Calculated properties

Compound  Symmetry  Functional  Result
vacancy-ordered double perovskite cesium tellurium chloride  -  HSE06  assured DOS mass md* for electrons from HSE06 2.00 m0; min[E_CB2(k) − E_CB1(k)] for k near the CBM (HSE06, up to 5 eV) 0.64 eV
Bi₂S₃ (bismuth sulfide)  R3̄m  HSE06  assured DOS mass md* for electrons from HSE06 0.30 m0; min[E_CB2(k) − E_CB1(k)] for k near the CBM (HSE06, up to 5 eV) 1.43 eV; HSE06 mean in-plane electron mass m*∥ 0.17 m0
LiBeSb  P63mc  HSE06  assured DOS mass md* for electrons from HSE06 2.45 m0; min[E_CB2(k) − E_CB1(k)] for k near the CBM (HSE06, up to 5 eV) 0.06 eV; limited electron density-of-states effective mass (HSE06) 2.45 m0
TlPbF3  Pm-3m  HSE06  assured DOS mass md* for electrons from HSE06 1.81 m0; min[E_CB2(k) − E_CB1(k)] for k near the CBM (HSE06, up to 5 eV) 0.41 eV; heavier of the HSE06 electron and hole DOS masses 1.81 m0